{"formula": "bixbyite indium oxide", "case": "In-site vacancy (V_In), on In bonded to 6 O at 2.18 Å on average, magnetization 1 μB per cell at charge -2 and 0 μB per cell at charge -3, not the lowest-energy form at charge -2", "xc": "DFT (r2SCAN)", "remark": "one charge is never the lowest (negative U); such barriers missed their lab check, and real ones can be far lower", "classical thermal barrier for electron capture from the 1D configuration-coordinate model, starting charge state -2 [eV]": 0.01, "ΔE_b for e⁻ capture (Marcus), initial charge state -2 [eV]": 0.02}
{"formula": "w-aluminum nitride", "case": "N on the Al site (N_Al), net magnetization 0 μB (q = 0), 1 μB (q = -1), metastable geometry for q = -1", "xc": "DFT (r2SCAN)", "remark": "a lower electronic state was found; the carrier changes its orbital on the way; from an extrapolated curve; such barriers missed their lab check, and real ones can be far lower", "classical thermal barrier for electron capture from the 1D configuration-coordinate model, starting charge state 0 [eV]": 0.02}